DFT results

According to r2SCAN meta-GGA, a (001)-oriented surface of Al$_{2}$BaPt (Cmcm) (film 14.6 angstroms in thickness) has an average DOS within approximately ±0.2 eV of the Fermi level of 0.560 states/eV per atom.

According to r2SCAN+SOC, a (100)-oriented surface of InMg$_{2}$PtSr (I4mm) (film 8.7 angstroms in thickness) has an average DOS within approximately ±0.2 eV of the Fermi level of 0.569 states/eV per atom.